formula & space group & expt. & functional & remark & result \\
\hline
BiAlPd$_{6}$ & P4/mmm, No. 123 & - & DFT (r2SCAN) & - & size of the Bi NMR quadrupolar coupling C$_{Q}$ 93.6 MHz; frequency of the uppermost Bi NQR line 15.6 MHz \\
V$_{2}$PaTl$_{3}$Se$_{6}$ & C2/m, No. 12 & - & r2SCAN+rVV10 & - & EFG tensor eigenvalue V$_{zz}$ for V 0.77 ×10²¹ V/m²; EFG asymmetry (V) 0.97; size of the V NMR quadrupolar coupling C$_{Q}$ 0.973 MHz; frequency of the uppermost V NQR line 0.188 MHz \\
SrAlSi5O2N7 & P1 & - & DFT (r2SCAN) & - & m*$_{DOS}$ (electrons) 0.47 m₀; effective density of states in the conduction band at 300 K 8.1e+18 cm⁻³; energy separation between the two lowest conduction bands 1.17 eV; hole mass 2.1 m₀; valence-band density-of-states effective mass 2.3 m₀; effective valence band density of states (300 K) 8.9e+19 cm⁻³ \\
IrMn$_{3}$Nb$_{2}$ & C2/m, No. 12 & - & DFT (r2SCAN) & - & orbital-resolved DOS at E$_{F}$ for Nb 4d (eV⁻¹ per Nb atom) 1.23; orbital-resolved DOS at E$_{F}$ for Mn 3d (eV⁻¹ per Mn atom) 0.63; orbital-resolved DOS at E$_{F}$ for Ir 5d (eV⁻¹ per Ir atom) 0.38 \\
HgBa & Pm$\bar{3}$m, No. 221 & band gap 0 eV (CsCl type, a metal, no gap) & DFT (r2SCAN) & - & calculated band gap including spin-orbit coupling 0.00 eV \\
Ir$_{2}$NbTaSr & I$\bar{4}$m2, No. 119 & - & DFT (r2SCAN) & - & mean atomic volume 21.3 A^3/atom \\
NbZnAl & Amm2 & - & DFT (r2SCAN) & metallic, and in good metals electrons carry most of the heat & bulk/shear modulus ratio 1.41; longitudinal sound velocity v$_{L}$ 6.69 km/s; S-wave velocity V$_{S}$ 4.04 km/s; mean sound velocity v$_{m}$ 4.47 km/s; Debye temperature 537 K; minimum lattice thermal conductivity κ$_{min}$ 1.3 W m-1 K-1 \\
NaCrZr2F11 & C2/m & - & r2SCAN+U & - & closest Zr–F contact distance 1.95 Å; closest Cr–F contact distance 1.98 Å; closest Na–F contact distance 2.20 Å \\
SnY$_{6}$Ge$_{2}$S$_{3}$ & C2/m, No. 12 & - & DFT (r2SCAN) & - & orbital-resolved DOS at E$_{F}$ for Y 4d (eV⁻¹ per Y atom) 0.27; orbital-resolved DOS at E$_{F}$ for Sn 5s (eV⁻¹ per Sn atom) 0.001; orbital-resolved DOS at E$_{F}$ for Sn 5p (eV⁻¹ per Sn atom) 0.43; orbital-resolved DOS at E$_{F}$ for Ge 4s (eV⁻¹ per Ge atom) 0.001; orbital-resolved DOS at E$_{F}$ for Ge 4p (eV⁻¹ per Ge atom) 0.23; orbital-resolved DOS at E$_{F}$ for S 3p (eV⁻¹ per S atom) 0.040 \\
Zr4Zn2In5 & P2/m & - & DFT (r2SCAN) & - & 46 component of the elastic stiffness tensor in Voigt notation 6.0 GPa \\
MoNbSr$_{2}$O$_{6}$ & P2$_{1}$/c, No. 14 & - & r2SCAN+U & - & G-modulus 81.6 GPa; tensile modulus 211 GPa; ν 0.29; density 5.83 g/cm³; hydrostatic bulk modulus 169 GPa; universal anisotropy index A^U 0.20 \\
AcTl$_{2}$K$_{3}$O$_{6}$ & C2/m, No. 12 & - & DFT (r2SCAN) & - & energy above the convex hull 45 meV/atom; E$_{coh}$ per atom 3.94 eV atom⁻¹; density 6.82 g/cm³; ΔH$_{f}$ (incl. SOC) -1.652 eV atom⁻¹ \\
WSm$_{6}$O$_{12}$ & R$\bar{3}$, No. 148 & - & DFT (r2SCAN) & - & closest W–O contact distance 1.94 Å; closest Sm–O contact distance 2.25 Å \\
OsK$_{2}$Rb$_{2}$O$_{4}$ & C2/m, No. 12 & - & DFT (r2SCAN) & - & maximum sphere-projected spin moment 0.81 Bohr magnetons \\
Sn$_{3}$InCa$_{2}$ & Cmmm, No. 65 & - & DFT (r2SCAN) & - & bare Drude plasma energy 5.83 eV; minimum unscreened ħω_p over polarizations 4.75 eV; lowest plasmon excitation energy 12.54 eV; quasi-static Q$_{LSPR}$ (−ε$_{1}$/ε$_{2}$) at 633 nm 0.92; solar-weighted absorptance of an optically thick sample 26 %; visible light transmittance of a 10 nm film 24 % \\
HfCuAu & I4mm & - & DFT (r2SCAN) & - & logarithmic derivative of the magnetic moment with respect to volume 0.23; hydrostatic bulk modulus 158 GPa \\